DFT results

1. C4HN5 [P21/c], +0.5% uniaxial strain along [100]: rVV10 orientationally averaged effective hole mass (harmonic average) 5.419 mₑ
2. ScPb2TaO6 (scandium lead tantalum oxide) [I4/m, no. 87]: PBEsol orientationally averaged effective hole mass (harmonic average) 0.728 mₑ, structural energy difference relative to the Fm-3m form -17.20 meV atom⁻¹
3. orthorhombic CdP2, at 2 GPa: TASK orientationally averaged effective hole mass (harmonic average) 0.539 mₑ
4. LaYO2Te [I4mm, no. 107], -0.8% equibiaxial strain in (001): r2SCAN+rVV10 orientationally averaged effective hole mass (harmonic average) 0.478 mₑ, strain energy 1.584 meV atom⁻¹, mean in-plane normal stress in the tension-positive convention -1.563 GPa
5. CdBi2S4 (cadmium bismuth sulfide) [C2/m, no. 12]: optB88-vdW orientationally averaged effective hole mass (harmonic average) 0.815 mₑ
6. AgCNS [C2/c, no. 15], -1% equibiaxial strain in (100): PBEsol (remark: doubtful: it relaxed to a cell whose proportions differ from the given one's by over 8%) orientationally averaged effective hole mass (harmonic average) 1.080 mₑ, strain energy 0.054 meV atom⁻¹, mean in-plane normal stress in the tension-positive convention -0.067 GPa
7. Rb2SnBrI3 [I4mm]: r2SCAN orientationally averaged effective hole mass (harmonic average) 0.136 mₑ
8. C14H12O8S4 [P-1], at 4.5 GPa: LDA orientationally averaged effective hole mass (harmonic average) 2.584 mₑ
9. CsBiS2 [R3m]: TM orientationally averaged effective hole mass (harmonic average) 1.617 mₑ
10. rutile SnO2 [P42/mnm], -1.5% biaxial strain in the (100) plane: GLLB-SC orientationally averaged effective hole mass (harmonic average) 1.614 mₑ
11. InCuTiCl6 (indium copper titanium chloride) [P312, no. 149]: TASK (remark: doubtful: the gap is so narrow that the bands may be inverted) orientationally averaged effective hole mass (harmonic average) 1.048 mₑ
12. Rb2I3BrF2 [I4mm, no. 107]: r2SCAN orientationally averaged effective hole mass (harmonic average) 1.228 mₑ, stiffness matrix element C11 17.82 GPa, stiffness matrix element C12 12.85 GPa, stiffness matrix element C13 6.00 GPa, stiffness matrix element C33 63.35 GPa
13. MgHgZnSe3 (magnesium mercury zinc selenide) [Imm2, no. 44]: GLLB-SC orientationally averaged effective hole mass (harmonic average) 0.319 mₑ
14. SrPbHgO2Cl2 [Cm]: r2SCAN orientationally averaged effective hole mass (harmonic average) 2.240 mₑ, VRH shear modulus G 15.96 GPa, aggregate Young's modulus Y (VRH) 42.60 GPa, VRH Poisson's ratio 0.334, speed of sound (longitudinal, polycrystalline) 3.157 km s⁻¹
15. AgC6F5 [Cmcm, no. 63], +3.38% shear, axes [001] and [100]: GLLB-SC orientationally averaged effective hole mass (harmonic average) 1.259 mₑ
16. YMgAsO [P4/nmm, no. 129]: r2SCAN orientationally averaged effective hole mass (harmonic average) 0.485 mₑ, VRH shear modulus G 32.59 GPa, aggregate Young's modulus Y (VRH) 85.49 GPa, stiffness matrix element C11 167.3 GPa, stiffness matrix element C12 37.94 GPa
17. Si2CN4 [Aea2, no. 41], [010] axis strained by +1%, remaining dimensions unchanged: WC (remark: doubtful) orientationally averaged effective hole mass (harmonic average) 2.132 mₑ
18. Ga2Al4P3As3 [Pm, no. 6], -1.5% equibiaxial strain in (001): LDA orientationally averaged effective hole mass (harmonic average) 0.247 mₑ
19. C16H24Cl4CuN2 [C2, no. 5]: rVV10 (remark: doubtful) orientationally averaged effective hole mass (harmonic average) 7.082 mₑ
20. Tl2SnCl6 (thallium tin chloride) [Fm-3m, no. 225], +0.75% equibiaxial strain in (001): PBEsol (remark: doubtful) orientationally averaged effective hole mass (harmonic average) 1.441 mₑ
21. MgAl2O4 spinel [Fd-3m, no. 227], -1% equibiaxial strain in (110): TASK orientationally averaged effective hole mass (harmonic average) 2.142 mₑ
22. C2I4O2Pt2 [C2/c, no. 15], -2.25% biaxial strain parallel to (001), zero out-of-plane strain: r2SCAN (remark: doubtful) orientationally averaged effective hole mass (harmonic average) 2.047 mₑ
23. Li2CdSiSe4 [I-42m, no. 121]: rSCAN orientationally averaged effective hole mass (harmonic average) 1.375 mₑ
24. LiLa2TaO6 [P21/c]: vdW-DF-C09 (remark: doubtful) orientationally averaged effective hole mass (harmonic average) 2.357 mₑ
25. Mg2CdSn2S5 (magnesium cadmium tin sulfide) [R3m, no. 160]: PBEsol orientationally averaged effective hole mass (harmonic average) 0.446 mₑ
26. Pb3CdSSe3 [Imm2, no. 44], +1% axial strain in the [100] direction: rVV10 (remark: doubtful) orientationally averaged effective hole mass (harmonic average) 0.240 mₑ
27. Ag3PS4 [Pmn21, no. 31], -1.2% axial strain in the [010] direction: PBEsol orientationally averaged effective hole mass (harmonic average) 0.758 mₑ, strain energy 0.304 meV atom⁻¹, axial stress under uniaxial loading (tensile positive) -0.392 GPa
28. Hf2NbVO8F2 [Cm]: PBEsol (remark: doubtful) orientationally averaged effective hole mass (harmonic average) 3.643 mₑ
29. Au2I4BrCl [Pm, no. 6]: r2SCAN (remark: doubtful) orientationally averaged effective hole mass (harmonic average) 0.709 mₑ
30. BaCa3Ge4O12 [Pm, no. 6]: PBEsol (remark: doubtful) orientationally averaged effective hole mass (harmonic average) 2.071 mₑ
31. InAlPAs [P3m1], +3% uniaxial strain along [1-100], other dimensions held: r2SCAN orientationally averaged effective hole mass (harmonic average) 0.223 mₑ, strain energy 8.112 meV atom⁻¹, axial stress under uniaxial loading (tensile positive) 3.533 GPa
32. scheelite CaWO4, +3% biaxial strain parallel to (100), zero out-of-plane strain: PBEsol orientationally averaged effective hole mass (harmonic average) 2.199 mₑ, strain energy 11.05 meV atom⁻¹, mean in-plane normal stress in the tension-positive convention 4.728 GPa